Simulation summary

zinc-blende BN, V(B), charge 0, spin 3/2, about Td symmetry, nucleus: B with 4 N at 1.52 to 1.58 Å, 1.52 Å from the atom with the most spin, mean of 12 alike by DD-PBE0 on HSE06 geometries (remark: the sign means little, as η is near 1) → e²qQ/h for ¹¹B -0.31 MHz
α-quartz SiO2, nearest-neighbor N(O)–B(Si) pair, charge 0, spin 1, about C1 symmetry, nucleus: B with 3 O at 1.42 to 1.43 Å and 1 N at 1.63 Å, part of the defect, 1.63 Å from the atom with the most spin by HSE06 (remark: the ground state is unsure; HSE06, which gave the structure, may spread the hole too far) → e²qQ/h for ¹¹B 1.40 MHz, asymmetry parameter of the electric-field-gradient (EFG) tensor 0.07, net spin within the atom's Voronoi cell -0.016 electrons, spin-up minus spin-down s occupation in the atom's PAW sphere -0.006 electrons, p-orbital spin population in the atom's PAW sphere -0.020 electrons
4H-SiC, B(i), 4H polytype, charge +2, spin 1/2, about C3v symmetry, nucleus: B with 3 C at 1.66 to 1.67 Å and 3 Si at 2.15 Å, part of the defect and with the most spin by HSE06 → e²qQ/h for ¹¹B -0.43 MHz, asymmetry parameter of the electric-field-gradient (EFG) tensor 0.00, net spin within the atom's Voronoi cell 0.431 electrons, spin-up minus spin-down s occupation in the atom's PAW sphere 0.055 electrons, p-orbital spin population in the atom's PAW sphere 0.218 electrons